First-principles data

* PrSeF [P4/nmm], fixed PrSF cell: DFT (PBEsol) net magnetic moment μ 0.67 μB per atom
* NiZrF6 [Fm-3m], -0.75% biaxial strain in the (001) plane: HSE06 hybrid DFT net magnetic moment μ 0.25 μB per atom